Computed values

[PBEsol+DMFT] FeCo5 (Cmmm), (010)-oriented surface, 21.0 Å film: max. long-lived d moment (PM state) = 2.114 Bohr magnetons, highest instantaneous on-site magnetic moment of the d electrons = 2.533 Bohr magnetons
[MACE-MPA-0 (machine-learned potential)] ScO2 (C2/m): mean atomic volume = 10.9 Å^3/atom
[HSE06] PtPS (P213): electronic DOS in a window of about ±0.4 eV centered on the Fermi energy = 0.404 states/eV per atom
[PBEsol] MgSn2As2, (11-20) film, about 8 Å thick (on the ordered crystal's own axes), with Zn for the outermost Sn: vacuum work function = 4.71 eV
[PBEsol] VMoP2 (P-3m1): mean atomic volume = 13.5 Å^3/atom
[r2SCAN] BaBi2O6 (Fddd), Mo(Bi) center, 1 in 8: unit cell dimension a = 7.916 angstrom, unit-cell edge length b = 8.100 angstrom, c lattice constant = 19.27 angstrom, average distance from the impurity site to the 6 nearest atoms = 1.936 angstrom, ΔV_atom/V_atom = -1.157 %
[r2SCAN] Mo2CSi (P-6m2), neutral V(Si) center, 36-atom cell, from the pure elements: energy of formation = 1.52 eV
[PBEsol] Co2Pd2Ni3 (R3m), (11-20)-oriented surface, 5.1 Å film: vacuum work function = 4.68 eV
[r²SCAN+SOC] Mo3VSe7Te (Cm), As(Se) center (site 3 of 5), 1 in 28 (remark: doubtful: it includes the strain energy of another functional's geometry): substitutional energy = 1.41 eV
[r2SCAN] TaV2W3 (P4/mmm), Re(W) center (next to 8 V and 6 W), 1 in 12: unit cell dimension a = 3.117 angstrom, c lattice constant = 9.367 angstrom, average distance from the impurity site to the 14 nearest atoms = 2.844 angstrom, ΔV_atom/V_atom = -0.434 %
[SevenNet-l3i5 (machine-learned potential)] Sc4Nb4Bi3As (Amm2): highest Γ-point phonon frequency of the simulation cell = 217.3 1/cm, energy relative to the composition-weighted average of ScNbBi and ScNbAs in their I4/mmm forms = 19.80 meV per atom
[r²SCAN+SOC] MoVS4, neutral v(S) center (next to 2 Mo and 1 V) in a sheet, 36-atom cell: electronic DOS in a window of about ±0.4 eV centered on the Fermi energy = 0.417 states/eV per atom
[SevenNet-0 (machine-learned potential)] Mg4Zn2CoNiF16 (P-1): K0 = 85 GPa
[PBEsol] Sr2Pt3AgSn4 (P-4m2), Ni(Pt) center (4-fold site), 1 in 12: electronic DOS in a window of about ±0.4 eV centered on the Fermi energy = 0.469 states/eV per atom
[r2SCAN] ZrPd14Au (P4/mmm), neutral V(Pd) center (site 3 of 5), 32-atom cell, from the pure elements: energy of formation = 1.54 eV
[r2SCAN] IrPtSi (F-43m): unit cell dimension a = 5.637 angstrom
[PBEsol] ordered Au2C3Se2.5S0.5 (P1): E_f = 0.23 eV/atom
[r²SCAN+SOC] BaPd2PSb (Fmmm), As(P) center, 1 in 6: electronic DOS in a window of about ±0.4 eV centered on the Fermi energy = 0.401 states/eV per atom
[LDA] Zr2O, (010) film, about 8 Å thick, with Hf for the outermost Zr: electronic DOS in a window of about ±0.2 eV centered on the Fermi energy = 1.008 states/eV per atom
[PBEsol] CaCuSi2 (Cmcm): unit cell dimension a = 3.908 angstrom, unit-cell edge length b = 6.730 angstrom, c lattice constant = 10.87 angstrom, mass per unit volume = 3.711 g/cm^3, nearest-neighbor distance averaged over all atoms = 2.525 angstrom, average bond length from Cu to its 6 closest atoms = 2.373 angstrom
[PET-OMat-S (machine-learned potential)] Ti3AlC (R-3m), Pd(Al) center, 1 in 7: substitutional energy = 0.16 eV
[HSE03] WRuNi2 (I-4m2), (100)-oriented surface, 7.4 Å film: vacuum work function = 4.65 eV
[PET-OMAD-S (machine-learned potential)] V5Mo7 (C2/m), (100) surface, 6.5 Å film: surface energy γ = 2.97 J m-2
[r2SCAN] VFe14Ir (Cmmm), neutral vanadium on the Fe site (site 2 of 6), 32-atom cell, from the pure elements (remark: doubtful): energy of formation = -0.41 eV